Calculated properties

| Compound | System | Theory | Remark | Result |
|---|---|---|---|---|
| Si3N4/Al0.25Ga0.75N stack with interfaces on the polar Al0.25Ga0.75N faces | N atom (bonded to 3 Si at 1.70 to 1.86 Å; 1.9 Å from the defect's centre; 3.6 Å into the amorphous Si3N4 from the interface at the N face (000-1) of Al0.25Ga0.75N) at a Si dangling bond (backed by three N) (charge -1; 5.2 Å into the amorphous Si3N4 from the interface at the N face (000-1) of Al0.25Ga0.75N) in a stack | PBEsol ΔSCF on HSE06 geometries | atoms' shifts narrowly missed their lab check; one small model of the interface | N 1s CLS vs. the same atom with the defect absent -1.25 eV; ΔE_B^initial(N 1s) vs. the same atom without the defect -1.04 eV; contribution of final-state screening to the nitrogen 1s XPS shift compared with the same atom without the defect -0.21 eV |
| bare wurtzite ZnO(10-10) | N atom (in C2H6N; bonded to 2 C, and to 2 Zn of the surface) of the adsorbed product of the step ZrCp(NMe2)3 → Zr(C5H5)(NMe2)2* + NMe2*, coverage 0.75 per nm² | PBEsol ΔSCF on r2SCAN+rVV10 geometries | not checked against measurements; the product may have lower forms | N 1s core-level binding-energy shift relative to N bonded to 2 C and Zr in gaseous ZrCp(NMe2)3, averaged over 3 such atoms 0.08 eV |